{"formula": "Y2MnRu3", "sg": "No. 166", "xc": "r2SCAN", "CIELAB lightness L*": 84, "color coordinate a*": -1, "b* value": 5, "CIELAB chroma": 5}